Calculated properties

## Al$_3$IrHf$_3$Si$_2$ (P$\bar{6}$2m)
TPSS results
E$_{form}$: -0.73 eV/atom

## Ni$_3$Ta (Pm$\bar{3}$n)
HSE06 results
E$_{form}$: -0.24 eV/atom

## InCo$_2$Y$_2$ (Immm)
r2SCAN+rVV10 results
E$_{form}$: -0.28 eV/atom

## CuPtHf$_4$ (P4/mmm)
vdW-DF-cx results
E$_{form}$: -0.46 eV/atom

## molybdenum diarsenide (C2/m), C2 starting geometry
MS0 results
remark: doubtful: it includes the strain energy of another functional's geometry
E$_{form}$: -0.29 eV/atom

## GaInAu$_2$O$_4$ (P$\bar{6}$m2)
MS0 results
remark: doubtful: it includes the strain energy of another functional's geometry
E$_{form}$: -1.10 eV/atom

## Sn3Ge3N8 (R-3m)
r2SCAN results
remark: doubtful: two programs disagree under PBEsol
E$_{form}$: 0.07 eV/atom

## WOF$_3$ (Cmcm)
rVV10 results
E$_{form}$: -2.60 eV/atom

## Nb2Ru3Al (Cmmm)
HSE06 results
E$_{form}$: -0.66 eV/atom

## SnCa$_4$As$_7$ (Cm)
PBEsol results
E$_{form}$: -0.73 eV/atom

## Al$_2$C (P$\bar{3}$m1)
LDA results
E$_{form}$: 0.24 eV/atom

## GaCuPtLa (R3m)
vdW-DF-cx results
E$_{form}$: -0.67 eV/atom